Within rev-vdW-DF2, the HF/Ru(0001) adsorption system is found to have a ΔE_ZPE,ads of 0.02 eV, a net Bader charge of the adsorbate of -0.06 e, a ΔΦ (after minus before adsorption) at one adsorbate per 1.02 nm² of 0.02 eV and a highest-frequency harmonic mode of the adsorbate of 3477 cm-1.